1. Co$_3$NiCdO$_8$ in R$\bar{3}$m: r2SCAN+U theoretical specific capacity for lithium insertion 56 mAh/g, V$_{avg}$ for Li intercalation 4.16 V
2. NbFeCa$_2$O$_6$ in R3, element: Li: derived from the filling of voids (a learned potential's choice of filling) theoretical specific capacity for lithium insertion 81 mAh/g
3. VCr$_2$O$_7$ in P$\bar{1}$: r2SCAN+U theoretical specific capacity for lithium insertion 98 mAh/g, V$_{avg}$ for Li intercalation 3.21 V
4. MgNiCo3O8 in R3m, element: Li: derived from the filling of voids (a learned potential's choice of filling) theoretical specific capacity for lithium insertion 68 mAh/g
5. CrAs$_2$O$_7$ in P2$_1$/c: r2SCAN+U theoretical specific capacity for lithium insertion 84 mAh/g, V$_{avg}$ for Li intercalation 4.58 V
6. Ga$_3$Y$_4$ in P4/mmm, element: Li: derived from the filling of voids (a learned potential's choice of filling) theoretical specific capacity for lithium insertion 47 mAh/g
7. orthorhombic chromium orthovanadate: r2SCAN+U theoretical specific capacity for lithium insertion 154 mAh/g, V$_{avg}$ for Li intercalation 2.26 V